DFT results

## hexagonal MoN2 (P63/mmc), +1.2% uniaxial strain along [11-20]
DD-RSH-CAM results
theoretical band gap: 1.36 eV

## orthorhombic ZnCa2O3 (Pnma)
MACE-MPA-0+D3(BJ) (machine-learned potential) results
shear modulus (Hill average): 59.22 GPa
Young's modulus (Hill average): 150.7 GPa
Poisson's ratio (Hill average): 0.273
longitudinal speed of sound in a polycrystal: 6.693 km/s
transverse speed of sound in a polycrystal: 3.743 km/s
elastic Debye temperature: 532.1 K

## orthorhombic InLa2Si (Amm2)
PBEsol results
theoretical band gap: 0.00 eV

## cubic W6SiAs (Pm-3), on the lattice of V6SiAs
LAK results
density of states within about 0.2 eV of the Fermi level: 0.387 states/eV per atom

## Hf4In2CO (P-3m1), on the lattice of Ti4In2CO
r2SCAN+SOC results
density of states within about 0.2 eV of the Fermi level: 0.388 states/eV per atom

## trigonal Cd7MgSSe7 (P3m1)
PBEsol results
elastic Debye temperature: 188.1 K

## HfCu6Ga (P4/mmm), on the lattice of HfRh6Ga
HSE06 results
theoretical band gap: 0.00 eV

## chalcopyrite AlAgS2 (I-42d), +1.2% biaxial strain in the (001) plane
PBEsol results
lowest optical phonon at the zone centre (negative if imaginary): 34.84 cm⁻¹
mean lattice thermal conductivity at 300 K: 1.173 W/(m K)
lattice thermal conductivity across the c axis at 300 K: 1.236 W/(m K)
lattice thermal conductivity along the c axis at 300 K: 1.048 W/(m K)
mean lattice thermal conductivity at 300 K with a single isotope of each element: 1.178 W/(m K)

## monoclinic CaOCl (C2/m)
rVV10 results
remark: without LO-TO splitting
top optical phonon: 816 cm⁻¹

## rhombohedral LaAgTe2 (R-3m)
optB88-vdW results
remark: without LO-TO splitting
top optical phonon: 125 cm⁻¹

## rhombohedral TaLaBa2O6 (R-3), -1.2% biaxial strain in the (10-10) plane
TASK results
theoretical smallest direct gap: 5.063 eV

## triclinic BiLi2RbBr5Cl (P1)
PBEsol results
mean electron mass: 0.75 electron masses

## Sn3Ge4C (P3m1), at 3 GPa
r²SCAN results
change in volume: -4.049 %

## tetragonal Mo3Ti (P4/mmm)
PBEsol results
elastic constant C13: 147.9 GPa
elastic constant C33: 369.4 GPa
elastic constant C44: 76.58 GPa
Poisson's ratio (Hill average): 0.320
longitudinal speed of sound in a polycrystal: 6.253 km/s
transverse speed of sound in a polycrystal: 3.215 km/s

## trigonal HfSeTe (P3m1), at 6 GPa
r2SCAN+D3(BJ)-ATM+SOC results
volume: 24.5 Å³ per atom

## hexagonal CuLaSi (P63/mmc), on the lattice of LaZnSi
r²SCAN results
density of states within about 0.2 eV of the Fermi level: 0.658 states/eV per atom

## tetragonal RuWV4 (P4/mmm)
HSE12s results
theoretical band gap: 0.00 eV

## triclinic AgAs2F12 (P-1)
r2SCAN+D3(BJ) results
density: 4.131 g/cm³
mean distance to the nearest neighbour: 1.766 Å
lattice constant b: 5.217 Å
lattice constant c: 8.353 Å
mean distance from As to its 6 nearest neighbours: 1.751 Å

## orthorhombic GaInK2H4 (Amm2)
SG4 results
theoretical band gap: 1.13 eV

## trigonal GaSnNaF6 (P3), on the lattice of InSnGaF6
r2SCAN+rVV10 results
remark: without LO-TO splitting
top optical phonon: 533 cm⁻¹

## half-Heusler GaPtTa
PET-OMAD-S (machine-learned potential) results
lowest optical phonon at the zone centre (negative if imaginary): 175.6 cm⁻¹

## BeHg3SeTe3 (R3m)
r²SCAN results
energy of formation: -0.21 eV per atom

## orthorhombic Ni4Pt4Sr3Ba (Pmm2)
LDA results
remark: doubtful: it includes the strain energy of another functional's geometry
energy of formation: -0.47 eV per atom

## rhombohedral ScLaSbTe (R3m), on the lattice of LaYSbTe
r²SCAN results
resistivity at 300 K: 32.2 μΩ cm

## rhombohedral CdMg3STe3 (R3m), on the lattice of Mg3ZnSTe3
PBEsol results
static permittivity: 8.4

## K4LiI5 (R-3m)
MACE-MPA-0 (machine-learned potential) results
remark: without LO-TO splitting
top optical phonon: 220 cm⁻¹

## monoclinic MoGeSi (C2/m)
OFR2 results
density of states within about 0.2 eV of the Fermi level: 0.111 states/eV per atom

## rhombohedral MgHg3Se2Te2 (R3m)
HSE12 results
theoretical smallest direct gap: 0.334 eV
hole mass (harmonic mean over directions): 0.103 m_e

## cubic AlNaRb2H6 (Fm-3m)
PBEsol results
volume: 13.8 Å³ per atom

## tetragonal HgKCsSe2 (I-4m2)
PBEsol+D3(BJ) results
energy of formation: -0.75 eV per atom

## K2HSCl (P21/m)
HSE06 results
theoretical smallest direct gap: 4.659 eV

## triclinic LiC2HO2 (P-1), +3% uniaxial strain along [100], other dimensions held
r²SCAN results
lowest optical phonon at the zone centre (negative if imaginary): 108.4 cm⁻¹
mean electronic relative permittivity: 2.607
long-wavelength refractive index (mean over directions): 1.615